First-principles data

When Sr4Ta2O9 (P-3m1) is calculated with HSE06, the volume is 15 Å³ per atom.

When Be3Fe (#221) is calculated with r2SCAN, the volume is 9 Å³ per atom.

We ran r2SCAN on Co2Ni2Be3Si (R-3m) and found that its volume is 9 Å³ per atom.

When W15V2P3 (#38) is calculated with r2SCAN, the volume is 15 Å³ per atom.